According to LAK on r²SCAN+rVV10 geometries, 2H-MoTe2 (P63/mmc) with V on 12.5% of the Mo sites (1.6×10²¹ cm⁻³) (bulk layered crystal, periodic array of neutral dopants, at the undoped r2SCAN+rVV10 lattice, no spin-orbit coupling) (remark: not checked against measurements; its carriers are neither clearly free nor bound) has an energy of the conduction valley at K relative to the band edge (undoped host) of 0.171 eV, a change on doping in the energy of the conduction valley at K relative to the band edge of -0.008 eV and a depth of the valence valley at K below the valence band edge (undoped host) of 0.025 eV.